Computed values

[r2SCAN+rVV10] antipolar orthorhombic (Pbca) Hf0.5Zr0.5O2 with Ba on 3.12% of the cation sites and compensating vacancies on 1.56% of the O sites, clamped to the polar phase's (111) plane at -3% biaxial strain, in its own lowest orientation, one quasi-random Zr16Hf15BaO63 cell (remark: not checked against measurements): ΔE vs. polar Pca21 film = -37.3 meV per formula unit
[HSE06 on r2SCAN+rVV10 geometries] Hf₀.₅Zr₀.₅O₂ (T phase, P42/nmc symmetry), clamped to the polar phase's (101) plane at -2% biaxial strain, in its own lowest orientation, one quasi-random Hf16Zr16O64 cell (remark: the same calculation in r2SCAN+rVV10 missed its lab check): ΔE vs. polar Pca21 film = 50.5 meV per formula unit
[DFT-PBEsol] tetragonal P42/nmc HfO₂ with Al substituting 12.5% of the cation sites and charge-compensating vacancies on 3.12% of the O sites, clamped to the polar phase's (001) plane at 0% biaxial strain, in its own lowest orientation, one quasi-random Hf28Al4O62 cell (remark: the same calculation in r2SCAN+rVV10 missed its lab check; a more distorted form of the stress-free polar phase is lower; the tetragonal cell is distorted, and is tetragonal only on average): ΔE vs. polar Pca21 film = -40.1 meV per formula unit